Compound, Space group, Functional, Bulk modulus [GPa]
Mg4Cd10SnTe16, I-42m, r2SCAN+rVV10, 34
SrLaAlO4, C2/m, r²SCAN, 158
rubidium titanium oxide RbTiO2, No. 166, r²SCAN, 111
1T-CrTe2, -, r2SCAN+D4, 37
Ac4GeSe3, No. 139, r²SCAN, 62
potassium hafnium tantalum carbide KHf2Ta7C9, No. 123, r²SCAN, 187
AgZnBeAlTe4, P222, r2SCAN+rVV10, 54
Co-Ni compound CoNi9, No. 63, r²SCAN, 216
Li2H4TeO6, No. 1, r2SCAN+D4, 54
Ti5Nb3SnO, C2221, PBEsol, 156
lithium tantalum nitride LiTa3N4, No. 221, r²SCAN, 324
ruthenium gallium aluminum germanide Ru4GaAl4Ge, No. 99, r²SCAN, 196
Hf2O3Se, No. 14, r²SCAN, 130
yttrium niobium oxide YNb3O6, No. 182, r²SCAN, 176
Ir9Pt12Cu2Zn4, P-31m, LDA, 299
Ni7CoOSe15, No. 1, r²SCAN, 79
Cs2CaLu4Te8, Pmma, r2SCAN+rVV10, 34
BeV2Si21O48, No. 5, r2SCAN+rVV10, 39
barium iron oxide Ba2Fe2O5, No. 4, r2SCAN+U, 85
palladium telluride Pd2Te7, No. 148, r2SCAN+rVV10, 64
Mg3Fe8Ti(SO4)8F8, No. 1, r2SCAN+U, 70
potassium copper nickel oxide K2CuNiO4, No. 31, r2SCAN+U, 41
TlSiTe2, No. 121, r2SCAN+rVV10, 15
zirconium palladium indium nitride Zr3Pd2InN, No. 227, PBEsol, 167
Ca-Ni-Cu compound Ca2NiCu2, No. 71, r²SCAN, 61
Zn2Ga2S5, P1, r²SCAN, 54
AgCdBeBS4, No. 82, r2SCAN+rVV10, 88
Be3Se2S, No. 36, r2SCAN+rVV10, 87
lithium cadmium tin sulfide Li2CdSnS4, No. 12, r2SCAN+rVV10, 29
yttrium scandium sulfide Y4Sc3S8, No. 166, r²SCAN, 86
vanadium chromium ruthenium telluride V4CrRu6Te, No. 139, r²SCAN, 71
SrCaNi2B2N2, No. 129, r2SCAN+rVV10, 129